DFT results

Compound & Symmetry & System & Method & Result \\
\hline
SnGe2 & P-3m1, No. 164 & under biaxial strain of +1% in the (0001) plane, other dimensions fixed & HSE & near-Fermi-level density of states (DOS, window half-width ≈ 0.2 eV) 0.037 states/eV per atom; E_strained − E_unstrained 2.396 meV per atom; avg. in-plane stress (+ = tension) 1.394 GPa \\
WRuAl & P3112, No. 151 & - & GGA-PBEsol & near-Fermi-level density of states (DOS, window half-width ≈ 0.2 eV) 0.646 states/eV per atom \\
Hf2Ru & P-3m1, No. 164 & - & HSE & near-Fermi-level density of states (DOS, window half-width ≈ 0.2 eV) 0.980 states/eV per atom \\
Mg3Pt2Au & P4/mmm, No. 123 & - & r²SCAN-L & near-Fermi-level density of states (DOS, window half-width ≈ 0.2 eV) 0.256 states/eV per atom \\